compound; symmetry; system; method; remark; substitution energy [eV]
tetragonal Y5CuTe4; I4/m; Au-on-Cu substitution, 1/4 substitution; r2SCAN; -; -1.6
MnFeAs; F-43m; Mo substituting for Mn, 1 in 8; r²SCAN+rVV10; doubtful; -0.5
monoclinic In8As5Sb3; Pm; Ti-on-In substitution (site 8 of 8), 1/16 substitution; HSE06; doubtful: the cell isn't fully relaxed; 0.1
orthorhombic HfP2S6; Fdd2; Sn-on-P substitution, 1/8 substitution; r²SCAN+D3(BJ)-ATM; -; 1.7
rhombohedral Ag3AuSe2; R32; Pb-on-Ag substitution, 1/12 substitution; PBEsol+D3; doubtful: it includes the strain energy of another functional's geometry; 0.2
orthorhombic YPd4Au3; Pmma; Pt-on-Au substitution (site 2 of 3), 1/12 substitution; MACE-MPA-0 (machine-learned potential); -; 0.0
rhombohedral platinum monoboride (PtB); R-3m; Cl-on-B substitution, 1/14 substitution; r²SCAN+SOC; -; 3.7
tetragonal silver indium ditelluride (AgInTe2); I-42d; Sb-on-Ag substitution, 1/8 substitution; r2SCAN; -; 2.8